First-principles data

ordered W0.75Mo0.25O3 (Pmmm, No. 47) by DFT-PBEsol (remark: without LO-TO splitting) => top zone-centre optical mode 1016 cm⁻¹
Sc4IrCoAu2 (R-3m, No. 166) by PBEsol+DMFT => largest paramagnetic-state d-shell local moment at long times 0.534 μ_B, instantaneous d-shell moment (maximum over sites) 1.506 μ_B, mass enhancement m*/m 1.339
Ni2InSn3 (P42/mcm, No. 132) by PET-OMat-S (machine-learned potential) => shear modulus (VRH average) 26.41 GPa, aggregate Young's modulus Y (VRH) 71.14 GPa, Γ-point frequency of the computational cell's topmost phonon branch 180.4 cm⁻¹, energy difference ΔE with respect to the Pn-3m ordered configuration 6.002 meV per atom, Poisson's ratio (Hill) 0.347, aggregate compressional wave velocity VP 3.757 km/s
InS (Pnnm), +3% uniaxial strain along [100], other dimensions held by GLLB-SC => conduction-band effective mass 0.70 m_e; vs measured: unstrained InS (orthorhombic, Pnnm): electron mass = 0.4 m_e